Crystal, Symmetry, Method, Result
SrFeF5, P21/c, r²SCAN+U, nearest-neighbour Fe–F distance 1.89 angstrom; nearest-neighbour Sr–F distance 2.45 angstrom
Ba₃Pt₂ScO₉, P3̄m1, r2SCAN meta-GGA, ΔE_f -2.20 eV/atom
MgPd₂Zn₂Ga₂, R3̄m, r2SCAN meta-GGA, mean net atomic charge of Mg from Bader analysis 1.62 e; mean net atomic charge of Pd from Bader analysis -1.13 e; mean net atomic charge of Zn from Bader analysis 0.24 e; mean net atomic charge of Ga from Bader analysis 0.08 e
BaPdP₂, Cmcm, r2SCAN meta-GGA, imaginary part of the dielectric constant due to interband transitions at 0.5 eV 56; imaginary part of the dielectric constant due to interband transitions at 0.75 eV 35; imaginary part of the dielectric constant due to interband transitions at 1 eV 21; imaginary part of the dielectric constant due to interband transitions at 1.25 eV 13; imaginary part of the dielectric constant due to interband transitions at 1.5 eV 9.9; imaginary part of the dielectric constant due to interband transitions at 2 eV 7.5
YCr₆Ge₆, Amm2, r2SCAN meta-GGA, "4d-projected electron count per Y site in the occupied bands 2.3; yttrium 4d band centre (filled states only, Fermi level at zero) -3.18 eV; 3d-projected electron count per Cr site in the occupied bands 5.1; chromium 3d band centre (filled states only, Fermi level at zero) -2.38 eV; 4s-projected electron count per Ge site in the occupied bands 1.4; germanium 4s band centre (filled states only, Fermi level at zero) -9.07 eV"
RbMnIO6, P312, r2SCAN meta-GGA, electron band mass 2.60 m0
Nb2Fe3Zn, R-3m, r2SCAN meta-GGA, 4d-projected local density of states at the Fermi level per eV per niobium atom 0.96; 3d-projected local density of states at the Fermi level per eV per iron atom 0.59; 3d-projected local density of states at the Fermi level per eV per zinc atom 0.027
TlSrMnCl₅, C2/c, r²SCAN+U+rVV10, m_e* at 13° from the ab-plane normal 1.0 m0; effective electron mass at 13° to the a direction 1.8 m0; electron effective mass along the b axis 5.5 m0
ThRuAsN, P4/nmm, r2SCAN meta-GGA, C_abs/V of a small sphere in water (400–700 nm) 13 μm²/μm³; C_abs/V of a small sphere in water (700–1350 nm) 2.6 μm²/μm³
Tl2TeO3, P21/c, r²SCAN+rVV10 shifted to the HSE06 gap, direct-transition absorption onset at α = 1 × 10⁴ cm⁻¹ 3.21 eV; calculated excess of the optical onset over the energy gap 0.11 eV; direct-transition absorption onset at α = 10 × 10⁴ cm⁻¹ 3.61 eV; α_direct at λ = 589 nm 0.00 per μm; ideal solar cell efficiency for a 0.5 μm thick absorber with direct absorption only 2.8 %
Ag₂PdAuI₆, P1̄, r²SCAN+rVV10, size of the spin moment per gold atom with spin-orbit interaction included 0.18 Bohr magnetons
YSF, C2/m, r2SCAN meta-GGA, 4d-projected electron count per Y site in the occupied bands 1.4; centre of gravity of the occupied Y 4d states with respect to the top of the valence band -3.49 eV; 3p-projected electron count per S site in the occupied bands 4.8; centre of gravity of the occupied S 3p states with respect to the top of the valence band -1.32 eV; 2p-projected electron count per F site in the occupied bands 5.6; centre of gravity of the occupied F 2p states with respect to the top of the valence band -5.27 eV
Co₄MnSe₈, F4̄3m, r2SCAN meta-GGA, mean net atomic charge of Co from Bader analysis 0.57 e; mean net atomic charge of Mn from Bader analysis 1.06 e; mean net atomic charge of Se from Bader analysis -0.42 e
Sr₂CuAuAl₄, Amm2, r2SCAN meta-GGA, absorptive part ε_2 of the interband dielectric function averaged from 800 to 2500 nm 26
SrRu(BO₃)₂, R3̄, r2SCAN meta-GGA, principal component of the electric field gradient at the strontium site -5.99 ×10²¹ V/m²; EFG asymmetry (Sr) 0.19; modulus of the strontium nuclear quadrupole coupling e²Qq/h 44.2 MHz; highest zero-field quadrupole resonance frequency of the Sr nuclei 7.34 MHz; principal component of the electric field gradient at the ruthenium site 18.8 ×10²¹ V/m²; EFG asymmetry (Ru) 0.26
Ag₅InF₈, C2/m, r²SCAN shifted to the HSE06 gap, long-wavelength index of refraction 1.70; electronic dielectric constant 2.91; 589 nm refractive index 1.75; long-wavelength refractive-index anisotropy 0.031; birefringence at a wavelength of 589 nm 0.041; direct-transition absorption onset at α = 1 × 10⁴ cm⁻¹ 2.74 eV